When Mn4Co4BP3 (Pmn21) is calculated with r2SCAN, the mean atomic volume is 10.9 Å^3/atom.